According to GGA-PBEsol, the band of the O-H stretch of hydrogen-bonded OH bonded to Si (the higher in wavenumber of 2 such; one mode per cell) at the reacting site after the step Ge-O-H* + Hf(NMe2)4 → Ge-O-Hf(NMe2)3* + HNMe2 (earlier: GeCl4 binds at O-H and loses Cl as HCl, then H2O replaces the grafted group's Cl with OH, releasing HCl (three times)) on α-cristobalite SiO2(101) with a single-silanol density of 4.9 nm⁻² (in-plane cell area of 1.6 nm²) (remark: the product may have lower forms) has a ⟨d⟩ of the stretching bonds of 1.002 Å.